Calculated properties

| crystal | space group | case | method | result |
|---|---|---|---|---|
| Cl₆Mg₂Ti | Pnnm, #58 | temperature: 300, grain: 20 | Boltzmann equation in r2SCAN+U+rVV10 | r2SCAN+U BTE mode-averaged phonon linewidth normalized by frequency at 300 K 2.29 %; κC/(κP + κC) at T = 300 K (r2SCAN+U phonon BTE) 13.12 % |
| InMoO3 | R3c | temperature: 300 | Boltzmann equation in r2SCAN+U | r2SCAN+U BTE mode-averaged phonon linewidth normalized by frequency at 300 K 1.23 %; κC/(κP + κC) at T = 300 K (r2SCAN+U phonon BTE) 1.36 % |
| Au₄O₅W | I4̄, #82 | temperature: 300 | Boltzmann equation in r2SCAN+U | r2SCAN+U BTE mode-averaged phonon linewidth normalized by frequency at 300 K 9.44 % |
| CuO₄Pd₃ | Pmna, #53 | temperature: 300 | Boltzmann equation in r2SCAN+U | r2SCAN+U BTE mode-averaged phonon linewidth normalized by frequency at 300 K 0.43 %; κC/(κP + κC) at T = 300 K (r2SCAN+U phonon BTE) 0.59 % |
| CoNiO₂ | P4/mmm, #123 | temperature: 300, grain: 20 | Boltzmann equation in r2SCAN+U | r2SCAN+U BTE mode-averaged phonon linewidth normalized by frequency at 300 K 1.84 %; κC/(κP + κC) at T = 300 K (r2SCAN+U phonon BTE) 1.00 % |
| CoKO₂ | P4/nmm, #129 | temperature: 300 | Boltzmann equation in r2SCAN+U+rVV10 | r2SCAN+U BTE mode-averaged phonon linewidth normalized by frequency at 300 K 1.80 %; κC/(κP + κC) at T = 300 K (r2SCAN+U phonon BTE) 2.00 % |
| LiFe2Ga2RhO8 | P43212 | temperature: 300, grain: 50 | Boltzmann equation in r2SCAN+U | r2SCAN+U BTE mode-averaged phonon linewidth normalized by frequency at 300 K 1.42 %; κC/(κP + κC) at T = 300 K (r2SCAN+U phonon BTE) 3.20 % |
| CuO₂Pt | Pmna, #53 | temperature: 300 | Boltzmann equation in r2SCAN+U | r2SCAN+U BTE mode-averaged phonon linewidth normalized by frequency at 300 K 0.60 %; κC/(κP + κC) at T = 300 K (r2SCAN+U phonon BTE) 0.00 % |